* CuPdSe3 (P21/m): r2SCAN meta-GGA mean Bader charge on copper atoms 0.48 e, mean Bader charge on palladium atoms 0.26 e, mean Bader charge on selenium atoms -0.25 e
* BaMg3Rh (Pm-3m): r2SCAN meta-GGA (remark: metallic, and in good metals electrons carry most of the heat) Pugh's ductility index (B/G) 2.30, longitudinal acoustic velocity 4.21 km s⁻¹, transverse sound velocity 2.21 km s⁻¹, mean sound velocity vm 2.47 km s⁻¹, ΘD 246 K, minimum lattice thermal conductivity 0.53 W/m·K
* Ni9AlGe2 (P4/mmm): r2SCAN meta-GGA net magnetic moment μ 0.1 μB/atom
* Rb2PdCl2F4 (I4/mmm): r2SCAN meta-GGA energy separation ΔE to the next valence band 0.00 eV
* La6CoRh2 (P21/c): r2SCAN meta-GGA mean La Bader volume 30.0 Å3, mean Co Bader volume 23.1 Å3, mean Rh Bader volume 32.5 Å3
* Ti3Zn2Ga4 (C2/m): r2SCAN meta-GGA D(EF) 0.33 per eV per atom
* SrN2Br2 (C2/m): r²SCAN + spin-orbit coupling energy separation of the spin-split valence bands 0.00 meV, valence-band spin-splitting coefficient α 0.00 eV Å, energy separation of the spin-split conduction bands 0.00 meV, linear spin-splitting coefficient of the conduction band 0.00 eV Å
* BaScGa (P4/nmm): r2SCAN meta-GGA mean Bader charge on barium atoms 1.05 e, mean Bader charge on scandium atoms 1.38 e, mean Bader charge on gallium atoms -2.43 e
* Na3PaU2S6 (C2/m): r2SCAN meta-GGA magnitude of the Pa spin magnetic moment with spin-orbit coupling 1.01 Bohr magnetons, magnitude of the U spin magnetic moment with spin-orbit coupling 2.38 Bohr magnetons
* C4H14Cl4HgN2 (P21/c): r²SCAN+rVV10 stiffness coefficient c44 7.2 GPa, stiffness coefficient c55 12.1 GPa, stiffness coefficient c66 7.9 GPa, stiffness coefficient c15 -6.5 GPa, stiffness coefficient c25 -0.8 GPa, stiffness coefficient c35 0.1 GPa
* ZrTaC2 (P4/mmm): r2SCAN meta-GGA bare intraband plasma frequency ħω_p 6.49 eV, unscreened plasma energy (minimum over polarisation directions) 6.39 eV, first (lowest) plasmon energy 22.06 eV, total solar absorptance of an opaque surface 45 %, daylight transmittance of a 10 nm film 55 %, spectral width of the hyperbolic regime 0.00 eV
* Ru2CrSi (Fm-3m): HSE06 hybrid DFT calculated minimum direct band gap 0.57 eV